Simulation summary

| compound | symmetry | theory | result |
|---|---|---|---|
| triclinic thallium uranium bromide Tl2UBr6 | P-1, No. 2 | r²SCAN+rVV10 shifted to the HSE06 gap | refractive index at 589 nm (at 27° from b) 1.98; refractive index at 589 nm (at 5° from a) 2.00; refractive index at 589 nm (nearly perpendicular to the ab plane) 2.01 |
| Cu2SO4 | C2/c | r²SCAN shifted to the HSE06 gap | refractive index at 589 nm (nearly perpendicular to the bc plane) 1.79; refractive index at 589 nm (along b) 1.85; refractive index at 589 nm (at 9° from c) 1.86 |
| monoclinic Y(SeO<sub>3</sub>)<sub>2</sub> | #14 | r²SCAN shifted to the HSE06 gap | refractive index at 589 nm (perpendicular to the ab plane) 0.37; refractive index at 589 nm (along a) 1.75; refractive index at 589 nm (along b) 1.86 |
| monoclinic Na<sub>3</sub>GdI<sub>2</sub>Br<sub>4</sub> | #5 | r²SCAN+rVV10 shifted to the HSE06 gap | refractive index at 589 nm (at 20° from c) 1.78; refractive index at 589 nm (along b) 1.80; refractive index at 589 nm (at 42° from a) 1.80 |
| monoclinic Ba<sub>4</sub>As<sub>2</sub>O | #11 | r²SCAN+rVV10 shifted to the HSE06 gap | refractive index at 589 nm (along b) 3.29; refractive index at 589 nm (at 8° from c) 3.37; refractive index at 589 nm (nearly perpendicular to the bc plane) 4.01 |
| rhombohedral Pb<sub>3</sub>Bi<sub>2</sub>Se<sub>6</sub> | #166 | r²SCAN shifted to the HSE06 gap + spin-orbit coupling | refractive index at 589 nm (across c) 4.98; refractive index at 589 nm (along c) 5.10 |
| rhombohedral KYO<sub>2</sub> | #166 | r²SCAN shifted to the HSE06 gap | refractive index at 589 nm (across c) 1.85; refractive index at 589 nm (along c) 1.78 |
| monoclinic C<sub>11</sub>H<sub>18</sub>BNO<sub>5</sub> | #4 | r²SCAN+rVV10 shifted to the HSE06 gap | refractive index at 589 nm (at 38° from c) 1.58; refractive index at 589 nm (along b) 1.71; refractive index at 589 nm (at 52° from a) 1.76 |
| hexagonal RaCdOTe | #186 | r²SCAN+rVV10 shifted to the HSE06 gap | refractive index at 589 nm (across c) 2.60; refractive index at 589 nm (along c) 2.35 |
| monoclinic Ga<sub>3</sub>AsTeSe<sub>2</sub> | #8 | r²SCAN+rVV10 shifted to the HSE06 gap | refractive index at 589 nm (at 25° from a) 3.29; refractive index at 589 nm (at 16° from c) 3.30; refractive index at 589 nm (along b) 3.34 |
| monoclinic LaHoS<sub>3</sub> | #11 | r²SCAN shifted to the HSE06 gap | refractive index at 589 nm (nearly perpendicular to the ab plane) 2.74; refractive index at 589 nm (along b) 2.75; refractive index at 589 nm (at 6° from a) 2.77 |
| orthorhombic Tl<sub>2</sub>Au<sub>4</sub>S<sub>3</sub> | #59 | r²SCAN shifted to the HSE06 gap | refractive index at 589 nm (along a) 3.97; refractive index at 589 nm (along b) 3.56; refractive index at 589 nm (along c) 3.80 |